First-principles data

Formula  Space group  Method  V/N [Å³ per atom]
thorium nickel phosphide (ThNiP)  No. 198  DFT (r2SCAN)  18
Ni2BeAl intermetallic  No. 123  DFT (r2SCAN)  10
strontium nickel phosphide (SrNi2P4)  No. 70  DFT (PBE)  17
actinium rhodium phosphide (AcRhP)  No. 194  r2SCAN+rVV10  22
protactinium nickel silicide (PaNiSi)  No. 164  DFT (r2SCAN)  18
gallium molybdenum oxide (GaMoO3)  No. 12  r2SCAN+U  12
Nd2MgGe2  P4/mbm  DFT (PBE)  25
lithium zinc oxide (Li10Zn2O7)  No. 38  DFT (r2SCAN)  9